Compound & Space group & Theory & Computed least direct gap [eV] \\
\hline
KSn3As3 & Pnma & r²SCAN+rVV10 & 0.89 \\